Relaxed structures from a DFT study of interstitial Li at the Si core of the 30° Shockley partial in SiC (F-43m)

They can include metastable forms and reference structures, such as a clean host or a free molecule. Learned potentials proposed many of the starting structures, and made any amorphous part.

The defect in the dipole's cell (C288LiSi288, charge +1), relaxed in r2SCAN:
577
Lattice="16.4965 -15.1155 0.7512 15.6266 15.1155 -0.6638 0 0 12.3218" pbc="T T T"
C 9.607 7.229 -0.273
Si 20.333 5.349 -0.166
C 20.319 7.225 -0.172
Si 11.403 7.85 -0.189
Si 22.087 7.863 -0.228
C 11.423 9.747 -0.169
C 16.849 2.195 -0.054
Si 13.269 2.823 -0.091
Si 18.609 2.83 -0.079
C 13.221 4.709 -0.142
C 18.569 4.713 -0.124
Si 15.001 5.335 -0.122
C 14.986 7.221 -0.132
Si 16.765 7.848 -0.128
C 16.771 9.734 -0.104
Si 13.222 10.361 -0.106
Si 18.548 10.361 -0.123
C 18.57 12.246 -0.071
Si 11.666 0.299 0.041
Si 16.931 0.309 0.031
C 13.273 12.253 -0.034
Si 15.075 12.892 -0.018
C 9.973 -0.364 0.115
Si 9.987 -2.252 0.229
Si 20.628 -2.192 0.179
C 22.518 -5.334 0.318
C 24.317 -2.759 0.334
Si 8.251 -4.814 0.366
Si 24.312 -4.686 0.387
C 8.272 -2.995 0.36
C 6.461 -5.391 0.453
Si 4.707 -2.235 0.547
Si 26.143 -2.18 0.648
C 4.737 -0.338 0.658
Si 3.051 0.318 0.744
C 31.695 -0.326 0.846
C 26.294 -0.269 0.939
Si 29.953 0.314 0.906
C 3.237 2.209 0.913
Si 5.059 2.82 0.974
C 5.097 4.713 1.058
Si 26.545 2.928 1.178
C 26.544 4.776 1.171
Si 6.904 5.317 1.19
Si 8.707 7.87 1.241
C 7.368 -0.503 1.259
C 8.784 2.144 1.317
C 24.746 2.335 1.251
C 10.524 4.701 1.328
Si 22.983 5.399 1.295
C 22.98 7.259 1.297
Si 10.564 2.808 1.384
Si 21.254 2.849 1.409
C 15.901 4.709 1.427
C 21.231 4.73 1.367
Si 12.312 5.332 1.381
Si 17.673 5.339 1.417
C 12.303 7.224 1.364
C 17.656 7.222 1.407
Si 14.092 7.847 1.405
Si 19.429 7.851 1.379
C 14.107 9.737 1.433
C 19.43 9.73 1.399
Si 15.894 10.365 1.448
C 23.072 -0.316 1.503
C 14.178 2.193 1.473
C 19.508 2.203 1.467
Si 15.947 2.824 1.474
C 15.936 12.256 1.51
Si 17.724 12.892 1.497
C 12.523 -0.326 1.619
C 17.842 -0.32 1.584
Si 9 0.268 1.571
Si 14.276 0.308 1.583
Si 19.594 0.318 1.552
C 14.399 -12.906 1.692
Si 16.19 -12.272 1.671
C 16.23 -10.384 1.731
Si 18.019 -9.756 1.742
Si 16.218 -4.72 1.739
C 16.171 -2.836 1.688
Si 12.607 -2.211 1.706
Si 17.938 -2.205 1.684
Si 24.697 0.495 1.688
Si 12.697 -9.73 1.781
C 12.69 -7.856 1.797
C 18.03 -7.866 1.765
Si 14.466 -7.23 1.766
Si 19.818 -7.241 1.801
C 14.445 -5.348 1.753
C 19.808 -5.349 1.781
Si 10.886 -4.734 1.816
Si 21.594 -4.718 1.83
C 10.853 -2.854 1.781
C 21.552 -2.827 1.765
Si 7.359 -2.304 1.841
Si 23.326 -2.171 1.79
C 23.414 -7.886 1.919
Si 9.133 -7.244 1.898
C 9.123 -5.379 1.909
C 25.219 -5.33 1.964
Si 5.574 -4.763 2.009
C 5.589 -2.893 2.037
Si 27.024 -4.728 2.11
Si 5.799 0.273 2.114
C 27.063 -2.827 2.183
Si 28.886 -2.221 2.261
C 2.194 -0.328 2.278
Si 0.452 0.313 2.329
C 29.03 -0.323 2.411
Si 27.303 0.329 2.507
C 5.988 2.153 2.505
C 27.383 2.228 2.659
Si 25.657 5.394 2.739
Si 7.816 2.743 2.78
Si 23.879 2.949 2.834
C 7.812 4.663 2.766
C 23.875 4.797 2.814
Si 9.605 5.318 2.841
C 9.607 7.228 2.808
C 22.159 2.223 2.942
C 13.217 4.705 2.939
Si 20.335 5.352 2.915
C 14.986 7.221 2.948
C 20.321 7.23 2.908
Si 11.402 7.852 2.89
Si 22.09 7.871 2.854
C 11.419 9.752 2.911
C 11.481 2.183 2.967
C 16.852 2.196 3.025
Si 13.263 2.817 2.991
Si 18.61 2.831 3.002
C 18.571 4.714 2.956
Si 15 5.333 2.959
Si 16.767 7.849 2.952
C 16.778 9.738 2.976
Si 13.217 10.368 2.973
Si 18.558 10.366 2.957
C 13.26 12.262 3.044
C 18.602 12.257 3.007
C 15.188 -0.322 3.128
C 20.478 -0.313 3.123
Si 11.582 0.301 3.134
Si 16.94 0.31 3.11
Si 22.207 0.33 3.053
Si 15.061 12.894 3.063
C 17.06 -12.906 3.2
Si 18.858 -12.276 3.212
C 13.509 -2.842 3.245
C 18.851 -2.835 3.25
Si 15.269 -2.207 3.217
C 9.789 -0.344 3.216
Si 13.539 -12.263 3.257
C 13.567 -10.376 3.304
C 18.905 -10.385 3.283
Si 20.702 -9.764 3.339
Si 15.349 -9.748 3.282
C 15.353 -7.862 3.302
Si 17.135 -7.235 3.302
C 11.784 -5.358 3.341
C 17.118 -5.348 3.288
Si 13.551 -4.723 3.294
Si 18.899 -4.722 3.305
Si 9.943 -2.22 3.314
Si 20.623 -2.199 3.266
C 10.03 -7.864 3.411
C 20.72 -7.866 3.355
Si 11.802 -7.233 3.351
Si 22.515 -7.242 3.431
C 22.52 -5.331 3.398
C 24.329 -2.749 3.412
C 6.454 -5.373 3.534
Si 8.216 -4.734 3.453
Si 24.316 -4.682 3.467
C 8.179 -2.818 3.452
Si 4.769 -2.243 3.623
Si 26.178 -2.19 3.73
C 4.949 -0.35 3.714
Si 3.151 0.302 3.807
C 31.658 -0.325 3.928
C 26.423 -0.316 4.048
Si 29.914 0.316 3.987
Si 24.772 0.524 4.007
C 3.261 2.197 3.987
Si 5.074 2.809 4.048
C 5.103 4.708 4.131
Si 26.538 2.907 4.233
C 24.779 2.345 4.346
C 26.549 4.772 4.253
Si 6.906 5.316 4.266
Si 8.707 7.87 4.321
C 8.749 2.126 4.417
C 10.516 4.692 4.411
C 21.23 4.729 4.446
Si 22.986 5.393 4.375
C 12.301 7.221 4.443
C 22.98 7.257 4.375
C 19.507 2.204 4.546
Si 10.55 2.794 4.471
Si 21.258 2.849 4.487
C 15.901 4.708 4.507
Si 12.308 5.327 4.462
Si 17.673 5.338 4.497
C 17.656 7.221 4.488
Si 14.091 7.847 4.484
Si 19.428 7.849 4.461
C 14.106 9.738 4.509
C 19.427 9.727 4.483
Si 15.894 10.366 4.525
C 23.19 -0.275 4.607
Si 14.28 0.307 4.644
Si 19.578 0.319 4.643
C 14.18 2.193 4.55
Si 15.948 2.824 4.553
C 15.937 12.257 4.582
Si 17.725 12.894 4.567
C 12.53 -0.329 4.667
C 17.831 -0.32 4.669
C 14.397 -12.903 4.775
Si 16.185 -12.27 4.753
C 16.229 -10.381 4.812
Si 18.017 -9.752 4.824
C 18.031 -7.862 4.846
Si 14.466 -7.23 4.848
C 14.444 -5.348 4.836
Si 16.218 -4.721 4.821
C 10.854 -2.859 4.836
C 16.169 -2.836 4.772
C 21.571 -2.811 4.845
Si 12.607 -2.213 4.774
Si 17.935 -2.205 4.767
Si 8.928 0.261 4.823
Si 12.695 -9.731 4.863
C 12.691 -7.855 4.88
Si 19.82 -7.237 4.882
C 19.813 -5.343 4.862
Si 10.887 -4.737 4.883
Si 21.602 -4.708 4.91
Si 23.358 -2.148 4.877
C 23.415 -7.887 4.998
Si 9.133 -7.246 4.959
C 9.124 -5.383 4.955
C 25.218 -5.331 5.045
Si 5.571 -4.768 5.101
Si 7.336 -2.297 5.103
Si 27.024 -4.732 5.196
C 5.577 -2.902 5.15
C 27.062 -2.836 5.278
Si 28.881 -2.215 5.349
C 2.204 -0.325 5.32
Si 0.455 0.314 5.382
Si 5.722 0.29 5.367
C 29.012 -0.318 5.516
Si 27.264 0.335 5.601
C 5.956 2.177 5.603
C 7.34 -0.491 5.682
C 27.38 2.229 5.733
C 7.806 4.672 5.848
Si 25.653 5.393 5.813
Si 7.797 2.758 5.872
Si 23.886 2.914 5.896
C 23.877 4.781 5.891
Si 9.603 5.32 5.922
C 9.607 7.228 5.888
Si 22.088 7.861 5.933
C 11.498 2.184 6.045
C 22.155 2.226 6.018
C 13.221 4.709 6.018
C 18.569 4.713 6.037
Si 15.001 5.335 6.039
Si 20.335 5.348 5.995
C 14.985 7.221 6.028
C 20.319 7.225 5.989
Si 11.404 7.85 5.971
Si 16.765 7.848 6.032
C 11.424 9.746 5.991
Si 18.548 10.361 6.037
Si 22.241 0.344 6.107
C 16.85 2.195 6.106
Si 13.269 2.823 6.069
Si 18.61 2.83 6.081
C 16.771 9.734 6.056
Si 13.221 10.366 6.052
C 18.57 12.246 6.089
C 13.27 12.259 6.121
Si 15.071 12.895 6.141
C 15.171 -0.321 6.211
C 20.494 -0.306 6.184
Si 11.666 0.299 6.202
Si 16.929 0.31 6.192
C 17.064 -12.906 6.275
Si 13.532 -12.265 6.337
Si 18.863 -12.277 6.287
C 13.498 -2.837 6.327
C 18.854 -2.832 6.328
Si 15.262 -2.206 6.298
Si 20.627 -2.191 6.341
C 9.973 -0.364 6.276
C 13.567 -10.377 6.385
C 18.907 -10.386 6.358
Si 20.704 -9.769 6.415
Si 15.348 -9.749 6.362
C 15.355 -7.862 6.383
C 20.721 -7.87 6.434
Si 11.797 -7.23 6.431
Si 17.136 -7.235 6.383
C 11.775 -5.352 6.423
C 17.12 -5.348 6.368
Si 13.545 -4.721 6.375
Si 18.901 -4.72 6.385
Si 9.987 -2.253 6.39
C 10.021 -7.852 6.491
Si 22.515 -7.244 6.511
C 22.519 -5.334 6.479
Si 8.251 -4.815 6.527
Si 24.313 -4.686 6.548
C 8.272 -2.996 6.521
C 24.321 -2.761 6.495
C 6.462 -5.393 6.614
Si 4.707 -2.234 6.708
Si 26.15 -2.182 6.809
C 4.737 -0.338 6.818
Si 3.052 0.318 6.903
C 31.688 -0.324 7.003
C 26.308 -0.289 7.105
Si 29.937 0.315 7.053
C 3.237 2.209 7.074
Si 5.059 2.82 7.135
C 5.098 4.713 7.219
Si 26.524 2.898 7.292
C 26.543 4.766 7.33
C 7.368 -0.503 7.42
C 24.75 2.348 7.415
Si 6.904 5.317 7.351
Si 22.988 5.391 7.448
Si 8.707 7.869 7.402
C 8.784 2.144 7.478
Si 10.564 2.808 7.545
C 10.523 4.7 7.489
C 21.232 4.729 7.526
Si 12.312 5.332 7.542
C 12.303 7.224 7.525
C 22.981 7.255 7.457
Si 19.429 7.851 7.54
C 23.081 -0.309 7.649
C 14.177 2.193 7.633
C 19.511 2.204 7.627
Si 15.946 2.824 7.634
Si 21.262 2.848 7.561
C 15.901 4.709 7.587
Si 17.673 5.339 7.577
C 17.656 7.222 7.568
Si 14.092 7.847 7.565
C 14.107 9.738 7.59
C 19.429 9.73 7.56
Si 15.894 10.365 7.607
C 17.839 -0.32 7.745
Si 9 0.268 7.732
Si 14.276 0.308 7.744
Si 19.59 0.319 7.711
Si 24.726 0.523 7.705
C 15.936 12.256 7.667
Si 17.724 12.893 7.656
Si 16.19 -12.272 7.832
C 16.17 -2.836 7.85
Si 17.938 -2.205 7.845
C 12.522 -0.327 7.781
C 14.404 -12.905 7.852
C 16.231 -10.383 7.892
Si 18.019 -9.755 7.903
Si 12.691 -9.735 7.94
C 18.031 -7.865 7.926
Si 14.465 -7.231 7.926
C 14.444 -5.349 7.914
C 19.81 -5.348 7.942
Si 16.218 -4.721 7.9
C 10.853 -2.854 7.942
C 21.555 -2.824 7.925
Si 12.607 -2.211 7.867
Si 23.33 -2.163 7.944
C 12.689 -7.857 7.958
Si 19.819 -7.24 7.961
Si 10.886 -4.734 7.977
Si 21.596 -4.715 7.99
Si 7.358 -2.304 8.002
C 23.415 -7.886 8.08
Si 9.133 -7.245 8.058
C 9.123 -5.38 8.07
C 25.22 -5.331 8.125
Si 5.574 -4.763 8.169
C 5.589 -2.893 8.197
Si 27.026 -4.732 8.27
C 27.068 -2.835 8.345
Si 5.799 0.273 8.274
Si 28.888 -2.223 8.419
C 2.195 -0.328 8.436
Si 0.452 0.314 8.483
C 29.035 -0.325 8.573
Si 27.305 0.323 8.653
C 5.988 2.153 8.666
C 27.38 2.223 8.799
Si 7.816 2.743 8.941
C 7.812 4.663 8.927
Si 25.658 5.389 8.889
Si 23.879 2.949 8.98
C 23.874 4.797 8.978
Si 9.605 5.318 9.002
C 9.607 7.227 8.969
Si 22.09 7.871 9.011
C 11.481 2.182 9.128
C 22.157 2.225 9.103
C 13.217 4.705 9.099
C 18.57 4.714 9.116
Si 14.999 5.333 9.12
Si 20.335 5.352 9.073
C 14.986 7.221 9.108
C 20.321 7.23 9.069
Si 16.767 7.85 9.113
Si 11.403 7.851 9.052
C 11.421 9.749 9.073
C 16.777 9.738 9.137
Si 13.219 10.362 9.132
Si 18.558 10.366 9.118
Si 22.205 0.333 9.197
C 16.851 2.196 9.185
Si 13.263 2.817 9.152
Si 18.61 2.831 9.16
C 13.266 12.255 9.201
C 18.601 12.257 9.168
Si 15.066 12.892 9.221
C 15.188 -0.322 9.289
C 20.478 -0.313 9.28
Si 11.582 0.301 9.295
Si 16.939 0.31 9.271
C 17.06 -12.906 9.362
Si 13.535 -12.265 9.409
Si 18.858 -12.276 9.373
C 18.905 -10.385 9.445
Si 15.348 -9.749 9.441
C 17.119 -5.348 9.449
C 13.509 -2.842 9.407
C 18.851 -2.834 9.411
Si 15.269 -2.207 9.378
Si 20.624 -2.198 9.426
C 9.789 -0.344 9.377
C 13.566 -10.378 9.464
Si 20.702 -9.764 9.5
C 15.353 -7.863 9.463
C 20.72 -7.866 9.516
Si 11.801 -7.234 9.51
Si 17.135 -7.236 9.463
C 11.784 -5.359 9.502
Si 13.551 -4.724 9.455
Si 18.899 -4.722 9.465
Si 9.943 -2.22 9.475
C 10.03 -7.867 9.571
Si 22.516 -7.241 9.592
C 22.521 -5.33 9.559
Si 8.216 -4.734 9.614
Si 24.317 -4.682 9.627
C 8.178 -2.818 9.613
C 24.331 -2.748 9.571
C 6.454 -5.373 9.695
Si 4.769 -2.243 9.784
Si 26.181 -2.196 9.885
C 4.949 -0.35 9.875
Si 3.151 0.302 9.966
Si 24.754 0.491 10.031
C 31.668 -0.327 10.085
Si 29.931 0.313 10.132
C 3.261 2.197 10.148
C 26.427 -0.314 10.204
Si 5.074 2.809 10.208
C 5.103 4.708 10.292
Si 26.547 2.912 10.355
C 26.548 4.769 10.412
Si 6.906 5.316 10.427
C 24.771 2.328 10.5
Si 22.982 5.401 10.528
C 22.979 7.26 10.535
Si 8.707 7.87 10.481
C 8.749 2.126 10.578
Si 10.55 2.794 10.633
Si 21.25 2.85 10.641
C 10.516 4.691 10.572
C 21.229 4.73 10.606
Si 12.308 5.327 10.623
C 12.301 7.221 10.605
C 17.655 7.221 10.649
Si 14.091 7.845 10.645
Si 19.428 7.849 10.621
C 19.427 9.727 10.644
C 14.18 2.193 10.711
C 19.504 2.204 10.706
Si 15.948 2.824 10.713
C 15.901 4.708 10.668
Si 17.673 5.338 10.657
C 14.107 9.737 10.671
Si 15.894 10.365 10.686
C 15.938 12.257 10.743
Si 17.726 12.894 10.728
C 12.53 -0.329 10.828
C 17.833 -0.32 10.83
C 23.197 -0.273 10.753
Si 14.28 0.307 10.806
Si 19.581 0.318 10.802
C 14.391 -12.908 10.935
Si 16.183 -12.271 10.913
C 16.169 -2.836 10.933
Si 12.607 -2.213 10.934
Si 17.936 -2.205 10.928
C 16.227 -10.383 10.973
Si 18.017 -9.752 10.984
Si 12.696 -9.732 11.02
C 12.69 -7.856 11.041
C 18.03 -7.862 11.007
Si 14.465 -7.231 11.008
Si 19.82 -7.237 11.042
C 14.444 -5.349 10.997
C 19.813 -5.343 11.023
Si 10.887 -4.737 11.044
Si 16.218 -4.721 10.982
C 10.854 -2.859 10.997
C 21.572 -2.81 11.005
Si 23.359 -2.147 11.033
Si 8.928 0.261 10.984
Si 9.133 -7.246 11.118
C 9.124 -5.383 11.116
Si 21.602 -4.708 11.071
C 23.415 -7.887 11.159
C 25.218 -5.329 11.206
Si 5.571 -4.768 11.262
C 5.576 -2.902 11.311
Si 7.336 -2.297 11.263
Si 27.025 -4.733 11.357
C 27.065 -2.832 11.44
Si 28.896 -2.24 11.508
C 2.206 -0.325 11.482
Si 0.458 0.313 11.543
Si 5.721 0.29 11.528
C 29.065 -0.346 11.675
Si 27.357 0.264 11.742
C 7.34 -0.491 11.843
C 5.956 2.177 11.764
C 27.367 2.204 11.891
Si 7.797 2.758 12.033
C 7.806 4.672 12.009
Si 25.655 5.395 11.971
Li 25.497 1.36 12.052
Si 23.831 2.957 12.059
C 23.873 4.798 12.052
Si 9.603 5.32 12.083
C 11.498 2.184 12.206
C 22.139 2.229 12.18
C 20.502 -0.305 12.344
Si 22.252 0.343 12.266
C 17.063 -12.907 12.435
Si 18.863 -12.277 12.448
C 15.172 -0.321 12.372
Si 13.53 -12.27 12.497
C 13.562 -10.383 12.546
C 18.906 -10.386 12.519
Si 15.348 -9.751 12.523
C 15.353 -7.865 12.544
Si 17.136 -7.236 12.544
C 17.12 -5.349 12.529
Si 13.546 -4.721 12.536
Si 18.901 -4.721 12.545
C 13.499 -2.837 12.488
C 18.855 -2.832 12.489
Si 15.262 -2.206 12.458
Si 20.704 -9.769 12.576
C 20.721 -7.87 12.595
Si 11.798 -7.229 12.591
C 11.775 -5.352 12.583
C 10.021 -7.853 12.651
Si 22.515 -7.245 12.672
